Calculated properties

TaBr₅(a) + H(a) → TaBr₄(a) + HBr(a) on TaSi₂(101̄2) (Si-terminated) | optB88-vdW//rev-vdW-DF2 (remark: this method puts whole depositions too far uphill) | reaction energy (each species adsorbed separately): 0.72 eV